Computed values

| Formula | Space group | Method | Remark | Result |
|---|---|---|---|---|
| CsFeCrF7 | P2_1 | r2SCAN+rVV10 | the magnetic order is undecided | largest atomic moment 3.96 μB; magnetisation 0.16 T; lead of parallel spins over the best other order -35 meV per magnetic atom |
| Ac2CuFeO6 | R-3 | r²SCAN | - | largest atomic moment 3.46 μB; magnetisation 0.29 T; size of the spin polarisation at Fermi level 100 %; lead of parallel spins over the best other order 119 meV per magnetic atom |